## InScO3 (P63/mmc, no. 194)
DFT (PBEsol) results
V/N: 12.8 Å^3/atom